Calculated properties

Formula & Space group & Case & Theory & Remark & Result & measured \\
\hline
Bi$_{5}$Pt$_{2}$O$_{12}$ & C2/m, no. 12 & - & r2SCAN & - & net magnetic moment μ 0.00 μ_B/atom & - \\
Th$_{2}$SnN$_{2}$(101) surface & I4/mmm, no. 139 & - & r2SCAN & perhaps lowered by a distortion & surface energy per unit area 0.79 J/m² & - \\
Sr$_{5}$Nb$_{4}$O$_{15}$ & P-3c1, no. 165 & neutral oxygen vacancy defect (Vac$_\text{O}$), O-rich conditions & r2SCAN & - & formation enthalpy 5.96 eV & - \\
YCu6O8 & Fm-3m & (111) surface & r2SCAN & - & DFT-r2SCAN adsorption energy of atomic hydrogen -1.59 eV; adsorption energy of CH$_{3}$ calculated with the r²SCAN functional -0.17 eV; E$_{ads}$(H) − E$_{ads}$(CH$_{3}$) (r²SCAN) -1.42 eV & - \\
Tl$_{3}$Mo$_{15}$Se$_{19}$(001) surface & P2$_{1}$/m, no. 11 & slab: large & RPBE & - & RPBE adsorption energy of H -0.01 eV & - \\
Ba$_{3}$In$_{2}$WO$_{9}$(10-11) surface & P-3m1, no. 164 & - & r2SCAN & - & surface energy per unit area 1.13 J/m² & - \\
Ti$_{6}$SnBi & Pm-3, no. 200 & - & r2SCAN & - & bulk elastic modulus 108 GPa & - \\
RaTaS3 & P63/mmc & - & r2SCAN+rVV10 & - & mean atomic volume 24.1 A^3/atom & - \\
tetragonal SiS2 & I-42d & anion: S & HSE06 & - & hydrolysis energy (forming H$_{2}$S) -1.10 eV per H₂O & - \\
Mg$_{3}$In$_{2}$Se$_{6}$ & R3, no. 146 & - & the study of doping limits (r2SCAN+rVV10, against HSE06's band edges) & - & depth of the n-type pinning level below the bottom of the conduction band 0.08 eV; p-type doping limit above the VBM 0.97 eV; larger of the n-type and p-type doping limits 0.97 eV & - \\
wolframite-type indium orthovanadate & P2/c, no. 13 & - & r2SCAN & - & theoretical density 5.79 g/cm3; energy relative to competing phases 57 meV atom⁻¹; E$_{coh}$ per atom 5.30 eV atom⁻¹ & InVO4 (phase not stated): density = 4.61 g/cm³ (crystalline phase) \\
Au & Fm-3m & face: (1 1 1) & RPBE & on (111) & zero-charge potential calculated with the RPBE functional 0.29 V; C$_{dl}$ (RPBE) 13.4 μF/cm² & - \\
Bi4Ge3O12 & I-43d & - & r2SCANh & - & ΔE$_{f}$ -1.59 eV atom⁻¹ & - \\
ZnAlSbTe(10-11) surface & R3m, no. 160 & - & r2SCAN+rVV10 & may be polar & surface energy per unit area 0.80 J/m² & - \\
B82-Zr$_{2}$Al(10-10) surface & P6$_{3}$/mmc, no. 194 & - & r2SCAN+rVV10 & - & work function φ 3.60 eV & - \\
cesium tetrafluoromanganate(II) & I4/mmm, no. 139 & - & r2SCAN+U & - & net magnetic moment μ 0.00 μ_B/atom & - \\